Computed values

| Formula | Case | Functional | Remark | Log10 of the defect's diffusivity in cm²/s (at 100 °C, Fermi level at the conduction band minimum, with trapping at charge -1) | Log10 of the defect's diffusivity in cm²/s (at 200 °C, Fermi level at the conduction band minimum, with trapping at charge -1) | Log10 of the defect's diffusivity in cm²/s (at 300 °C, Fermi level at the conduction band minimum, with trapping at charge -1) | Log10 of the defect's diffusivity in cm²/s (at 400 °C, Fermi level at the conduction band minimum, with trapping at charge -1) |
|---|---|---|---|---|---|---|---|
| H interstitial in amorphous In-Ga-Zn-O (In:Ga:Zn = 1:4:1) | realization no. 8 of the 174-atom cell | HSE06 (relaxed in HSE06) + transition-state theory with r²SCAN prefactors | a learned potential made the glass; the activation energy is too high, to judge by measurements | -20.0 | -15.8 | -13.1 | -11.2 |